gallium aluminum telluride (GaAlTe₂) (space group P3m1)
functional: PET-MAD-S 1.6+D3(BJ) (machine-learned potential)
lowest zone-centre optic mode frequency (negative when imaginary): 12.38 1/cm

corundum-type In₂O₃, (0001) facet, 4.9 Å slab
functional: MACE-MPA-0 (machine-learned potential)
specific surface energy: 1.15 J m⁻²

1T-SnS₂, 2D form, 4L
functional: optB86b-vdW
mh* (harmonic average over directions): 1.877 m_0

Ta-W compound TaW, (100) slab, thickness: approx. 8 Å
functional: DFT-PBE
DOS within ~0.2 eV of EF: 0.985 states/eV per atom

hafnium vanadium nitride (HfVN₂) (space group P6̄m2)
functional: PET-OMat-S (machine-learned potential)
cell volume per atom: 12.2 Å^3/atom

titanium tantalum carbide (TiTaC₂) (space group R3̄m), vanadium incorporated on the Ta sublattice, substitution level 1/7
functional: PET-OMat-S (machine-learned potential)
ΔE_sub: 0.65 eV

Si2CGe (space group R3m)
functional: DFT-PBEsol
DOS within ~0.4 eV of EF: 0.200 states/eV per atom

Ga₂PAs (space group R3m), neutral Ga-on-P antisite defect (site 1 of 2), periodic cell with 32 atoms
functional: WC
remark: doubtful
total spin magnetic moment of the cell: 0.000 Bohr magnetons

Hf₂ZrGeSi₂N₈ (space group C2)
functional: DFT-PBE
remark: doubtful
mh* (harmonic average over directions): 1.406 m_0

KNaSbNbO6 (space group F-43m)
functional: RPBE
formation enthalpy: -1.85 eV per atom

Ga₃P₂As (space group Cmc2₁), Zn incorporated on the Ga sublattice (site 2 of 3), with 16.7% zinc
functional: DFT-PBEsol
cell length a: 3.856 Å
unit cell dimension b: 20.11 Å
length of lattice vector c: 6.414 Å
average distance from the impurity site to the 4 nearest atoms: 2.373 Å
ΔV/V (per-atom volumes): -0.761 %

In₃P₂As (space group Imm2)
functional: DFT (LDA)
remark: doubtful: the gap is so narrow that the bands may be inverted
mh* (harmonic average over directions): 0.054 m_0

molybdenum rhenium sulfide (Mo₃ReS₈) (space group Pmm2), Cl incorporated on the S sublattice (site 1 of 4), with 6.25% chlorine
functional: PBE+D3(BJ)
DOS within ~0.4 eV of EF: 0.373 states/eV per atom

MnBi₂P₂I₂ (space group R3̄m), 2D form, 1 layer thick
functional: rev-vdW-DF2
average nearest-neighbor distance ⟨dNN⟩: 2.887 Å
distance between the outermost atomic planes: 10.34 Å
cell length a: 4.049 Å

Mg3CdMn2O6 (space group Cm)
functional: DFT-PBEsol
mass per unit volume: 4.202 g/cm^3
average nearest-neighbor distance ⟨dNN⟩: 2.005 Å
cell length a: 17.71 Å
unit cell dimension b: 3.332 Å
length of lattice vector c: 5.238 Å
angle between the a and c axes of the conventional cell: 90.27 °

Ge3Si5 (space group Amm2), neutral Si interstitial, under +4.5% of biaxial strain in the (001) plane, 32-atom cell
functional: DFT-PBEsol
max. displacement of host atoms: 0.093 Å